Crystal  Case  Method  Remark  Result
substitutional Au on the Zr site in amorphous ZrB$_{2}$  mean over sites  RPBE on r2SCAN geometries  not checked against measurements; a learned potential made the glass  formation energy of the substitutional atom, bulk Au and Zr references 2.74 eV
Ni in place of one Si atom in the top plane of the Si-terminated C49-TiSi2(021) surface  axes a < c < b, Ni relaxes off the site  r2SCAN+rVV10 on rescaled rev-vdW-DF2 geometries  the same calculation in rev-vdW-DF2 missed its lab check on pure metals; the real surface would probably be partly covered by its own adatoms  substitution energy relative to bulk Si and ferromagnetic bulk Ni 0.68 eV
substitutional Au on the Ru site in amorphous Ru$_{50}$Ti$_{50}$  mean over sites  RPBE on r2SCAN geometries  not checked against measurements; a learned potential made the glass  formation energy of the substitutional atom, bulk Au and Ru references 0.21 eV
Ru_Ta defect at a depth of 3.7 Å in N-terminated ε-TaN(10-11)  -  RPBE on rescaled rev-vdW-DF2 geometries  the same calculation in rev-vdW-DF2 missed its lab check on pure metals  ΔE$_{sub}$ (Ru from Ru(s), Ta to Ta(s)) 4.03 eV
single Pd_Al defect 4.0 Å beneath the Al-terminated Al$_{3}$Ta(110) surface  -  rev-vdW-DF2  this method missed its lab check on pure metals  ΔE$_{sub}$ (Pd from Pd(s), Al to Al(s)) 0.37 eV
one rhodium atom replacing a host atom 1.7 Å beneath the (100) face of ferromagnetic nickel  -  rev-vdW-DF2  this method missed its lab check on pure metals  ΔE for host + Rh(s) → host with Rh replacing one Ni + Ni(s, ferromagnetic) 0.14 eV; E$_{seg}$ (vs. equivalent site 5.2 Å deep, negative when this site is preferred) -0.01 eV
Ag on W's site in amorphous Ru46W28N26  mean over sites  PBEsol on r2SCAN geometries  not checked against measurements; a learned potential made the glass; only 2 sites gave a value  formation energy of the substitutional atom, bulk Ag and W references 2.23 eV
H substituted for one Ti atom 2.2 Å below the TiN(100) surface  H sits at the side of the vacancy, whose formation is included  r2SCAN+rVV10 on rescaled rev-vdW-DF2 geometries  the same calculation in rev-vdW-DF2 missed its lab check on pure metals  energy to substitute H for Ti, with H from ½ H$_{2}$(g) and Ti returned to Ti(s) 3.22 eV
substitutional Rh at the Al site 2.1 Å below the Al/Co-terminated CoAl(110) surface  -  BEEF-vdW on rescaled rev-vdW-DF2 geometries  the same calculation in rev-vdW-DF2 missed its lab check on pure metals  ΔE$_{sub}$ (Rh from Rh(s), Al to Al(s)) 1.98 eV; E$_{seg}$ (vs. equivalent site 4.1 Å deep, negative when this site is preferred) -0.20 eV
single Ni-for-Si substitution 4.5 Å deep in the Mo/Si-terminated (110) slab of tetragonal MoSi$_{2}$  -  r2SCAN+rVV10 on rescaled rev-vdW-DF2 geometries  the same calculation in rev-vdW-DF2 missed its lab check on pure metals  substitution energy relative to bulk Si and ferromagnetic bulk Ni 1.97 eV
B in place of one Al atom 2.9 Å below the Al-terminated NiAl(100) surface  -  rev-vdW-DF2  this method missed its lab check on pure metals; the clean slab may be magnetic  E$_{form}$(B_Al) with respect to BH$_{3}$(g) − 3/2 H$_{2}$(g) and solid Al 0.91 eV
substitutional Pd at the Ti site 5.1 Å below the Si/Ti-terminated TiSi(210) surface  axes b < c < a  BEEF-vdW on rescaled rev-vdW-DF2 geometries  the same calculation in rev-vdW-DF2 missed its lab check on pure metals  ΔE$_{sub}$ (Pd from Pd(s), Ti to Ti(s)) 1.77 eV
substitutional Mg on the W site in amorphous W$_{4}$N  mean over sites  PBEsol on r2SCAN geometries  not checked against measurements; a learned potential made the glass  formation energy of the substitutional atom, bulk Mg and W references 0.81 eV
substitutional Ge on the W site in amorphous W$_{39}$Si$_{23}$N$_{38}$  mean over sites  PBEsol on r2SCAN geometries  not checked against measurements; a learned potential made the glass  formation energy of the substitutional atom, bulk Ge and W references 0.68 eV
Pd in place of one Sc atom 4.8 Å below the Sc-terminated ScSi(010) surface  axes c < a < b  RPBE on rescaled rev-vdW-DF2 geometries  the same calculation in rev-vdW-DF2 missed its lab check on pure metals  ΔE$_{sub}$ (Pd from Pd(s), Sc to Sc(s)) 1.36 eV
substitutional H at the Al site 4.3 Å below the Al/Rh-terminated RhAl(110) surface  H sits at the side of the vacancy, whose formation is included  RPBE on rescaled rev-vdW-DF2 geometries  the same calculation in rev-vdW-DF2 missed its lab check on pure metals  energy to substitute H for Al, with H from ½ H$_{2}$(g) and Al returned to Al(s) 2.80 eV
Sb in place of one Si atom 5.0 Å below the Ni/Si-terminated NiSi(010) surface  axes b < a < c  BEEF-vdW on rescaled rev-vdW-DF2 geometries  the same calculation in rev-vdW-DF2 missed its lab check on pure metals  E$_{form}$(Sb_Si) with respect to SbH$_{3}$(g) − 3/2 H$_{2}$(g) and solid Si 0.21 eV
H in place of one Si atom in the top plane of the Si-terminated ZrSi2(021) surface  axes c < a < b, H sits at the side of the vacancy, whose formation is included  BEEF-vdW on rescaled rev-vdW-DF2 geometries  the same calculation in rev-vdW-DF2 missed its lab check on pure metals  energy to substitute H for Si, with H from ½ H$_{2}$(g) and Si returned to Si(s) 0.00 eV; E$_{seg}$ (vs. equivalent site 5.6 Å deep, negative when this site is preferred) -1.71 eV
substitutional Nb at a site 2.3 Å below the Ru(10-11) surface  -  r2SCAN+rVV10 on rescaled rev-vdW-DF2 geometries  the same calculation in rev-vdW-DF2 missed its lab check on pure metals  ΔE$_{sub}$ (Nb from Nb(s), Ru to Ru(s)) -0.95 eV; E$_{seg}$ (vs. equivalent site 4.4 Å deep, negative when this site is preferred) -0.30 eV
Pd in place of one Nb atom 0.7 Å below the Si-terminated NbSi2(10-12) surface  -  r2SCAN+rVV10 on rescaled rev-vdW-DF2 geometries  the same calculation in rev-vdW-DF2 missed its lab check on pure metals  ΔE$_{sub}$ (Pd from Pd(s), Nb to Nb(s)) 0.40 eV; E$_{seg}$ (vs. equivalent site 4.1 Å deep, negative when this site is preferred) -1.57 eV